LAK on r2SCAN geometries run on reduced-density amorphous InGaZnO4 (ρ = 5.53 g cm⁻³), O atom (bonded to 3 In and 1 Ga; 3.39 Å from the defect) at interstitial H (charge -1; as a hydroxyl; nearest metals In at 2.6 Å, In at 2.7 Å, In at 2.9 Å, Ga at 3.1 Å and In at 3.3 Å) (remark: such values missed their lab check; a learned potential made the glass; metals trap two of the electrons, and in HSE06 such forms are almost never as stable as charge +1) finished: ¹⁷O NMR quadrupolar coupling parameter C_Q = 3.04 MHz
rev-vdW-DF2 run on OCHNCH(O)CO adsorbed on Cu(111) (remark: some starts fell apart, so it may be short-lived) finished: d_max(C-N) within the adsorbate = 1.43 Å
r2SCAN ΔSCF on r2SCAN+rVV10 geometries run on Ru(0001) surface with a monolayer of hydrogen adsorbed at fcc hollow sites, O atom (bonded to Ru, and to Ru of the surface; one of 2 alike) of intact adsorbed RuO4, θ = 0.99 nm⁻² (remark: not checked against measurements; at best metastable, as a reacted form is lower) finished: O 1s CLS vs. Ru-bonded O in gas-phase RuO4 (WF of the adsorbate-free surface added) = -4.95 eV, initial-state contribution to the oxygen 1s chemical shift from oxygen bonded to ruthenium in RuO4 vapour, corrected by adding the adsorbate-free substrate's work function = -1.57 eV, final-state contribution to the O 1s core-level shift relative to O bonded to Ru in gas-phase RuO4, with the work function of the adsorbate-free surface added = -3.38 eV
transition-state theory on rev-vdW-DF2//r2SCAN+rVV10 run on amorphous HfO2 with 6.7 OH per nm², reaction [C2H5O]* + HfCp(NMe2)3 → NMe2* + [C2H5O]Hf(C5H5)(NMe2)2 (HfCp(NMe2)3 = (cyclopentadienyl)tris(dimethylamido)hafnium) at a full inhibitor layer of ethanol (bound by EtOH + OH* → C2H5O* + H2O; 5.9 per nm²), less one molecule per cell,, 1.19 nm² cell, gas at 10 Pa (remark: not checked against measurements; a higher saddle may lie on the way; from a constrained structure, not a true saddle; one patch of a glass that a learned potential made; the constraint may raise the top; with estimated vibrations) finished: log10 k_fwd (k_fwd in s⁻¹, adsorbed reactant) at 250 °C = -22.3